Sc2Ru4BCSi2 (space group Amm2) by DFT-HSE06 => lowest zone-centre optic mode frequency (negative when imaginary) 68.01 cm-1